With r²SCAN, we obtain for Er2GeO5 (P2_1/c, monoclinic) (remark: 4f moments left out) a total magnetic moment per atom of 0.0 μ_B/atom.

With r²SCAN, we obtain for the Mn-Co-Ga compound Mn5Co6Ga (Cmmm, orthorhombic) a total magnetic moment per atom of 1.7 μ_B/atom.

With r²SCAN, we obtain for Y2O2(O2) (C2/m) a total magnetic moment per atom of 0.0 μ_B/atom.

With r²SCAN, we obtain for MgSO3 (R-3) a total magnetic moment per atom of 0.0 μ_B/atom.

Calculations on Cu3TaSe2S2 (Cmm2, orthorhombic) with HSE yield a total magnetic moment per atom of 0.0 μ_B/atom.

With r2SCAN+rVV10, we obtain for HgTeSe2 (C2/m, monoclinic) a total magnetic moment per atom of 0.0 μ_B/atom.

With r2SCAN+rVV10, we obtain for the Ba-Pd-Cu compound Ba2PdCu (R3m, rhombohedral) a total magnetic moment per atom of 0.0 μ_B/atom.

Calculations on Rb2DyP5O15 (Cc, monoclinic) with r²SCAN (remark: 4f moments left out) yield a total magnetic moment per atom of 0.0 μ_B/atom.